At the DFT-PBEsol level, YCuSi [P63/mmc] shows a total magnetic moment per atom of 0.00 μB per atom.